{"compound": "IrPt", "space_group": "Cmmm, No. 65", "method": "DFT-LDA", "DOS within ~0.2 eV of E_F [states/eV per atom]": 1.226, "mean Fermi velocity ⟨v_F⟩ [10⁵ m/s]": 5.555}
{"compound": "Ni₃Fe", "space_group": "R3̄m, No. 166", "method": "r2SCAN meta-GGA", "DOS within ~0.2 eV of E_F [states/eV per atom]": 0.962, "mean Fermi velocity ⟨v_F⟩ [10⁵ m/s]": 3.344, "spin polarisation near the Fermi level [%]": -71.07, "largest local magnetic moment (spin contribution) [Bohr magnetons]": 2.864, "measured": "Ni3Fe (phase not stated): ordered moment 2.97 μB (for Fe, ordered alloy, order about 0.9 assumed, neutron diffraction)"}
{"compound": "NbPBr", "space_group": "P6̄m2, No. 187", "system": "-0.75% biaxial strain in the (0001) plane", "method": "rev-vdW-DF2", "remark": "doubtful", "DOS within ~0.2 eV of E_F [states/eV per atom]": 0.399}
{"compound": "FePd2PtNi4", "space_group": "P4mm", "system": "+2.25% uniaxial strain along [001]", "method": "r2SCAN meta-GGA", "DOS within ~0.2 eV of E_F [states/eV per atom]": 0.973, "spin polarisation near the Fermi level [%]": -68.21, "largest local magnetic moment (spin contribution) [Bohr magnetons]": 3.263, "strain energy per atom [meV/atom]": 2.919, "σ (uniaxial, tension positive) [GPa]": 3.272}
{"compound": "MgGeNSb", "space_group": "P3m1, No. 156", "method": "DFT (PBEsol)", "DOS within ~0.2 eV of E_F [states/eV per atom]": 0.098, "G_VRH [GPa]": 20.73, "Hill Young's modulus E_H [GPa]": 55.27, "second-order elastic constant C11 [GPa]": 109.8, "second-order elastic constant C12 [GPa]": 36.72, "second-order elastic constant C13 [GPa]": 26.88}
{"compound": "PtNi₃Pd₂Si₂", "space_group": "Pm, No. 6", "method": "r2SCAN meta-GGA", "DOS within ~0.2 eV of E_F [states/eV per atom]": 0.468}
{"compound": "Y₂GaIn₂As", "space_group": "Amm2, No. 38", "system": "at 0.5 GPa", "method": "DFT (PBE)", "DOS within ~0.2 eV of E_F [states/eV per atom]": 0.360}
{"compound": "TiMoCo₆", "space_group": "P6̄m2, No. 187", "method": "r2SCAN meta-GGA", "DOS within ~0.2 eV of E_F [states/eV per atom]": 0.790}
{"compound": "beta-SrSi₂", "space_group": "I4₁/amd, No. 141", "system": "-1.5% biaxial strain in the (110) plane", "method": "RPBE", "DOS within ~0.2 eV of E_F [states/eV per atom]": 0.317, "strain energy per atom [meV/atom]": 4.061, "mean in-plane stress σ_∥ (positive = tensile) [GPa]": -1.937}
{"compound": "Ga₄C", "space_group": "P4̄3m, No. 215", "method": "rev-vdW-DF2", "DOS within ~0.2 eV of E_F [states/eV per atom]": 0.317}
{"compound": "TaNbC₂", "space_group": "Pmma, No. 51", "method": "revPBE", "DOS within ~0.2 eV of E_F [states/eV per atom]": 0.427}
{"compound": "Hf₂ZrSe₃Te₃", "space_group": "P3m1, No. 156", "method": "DFT (PBEsol)", "DOS within ~0.2 eV of E_F [states/eV per atom]": 0.248}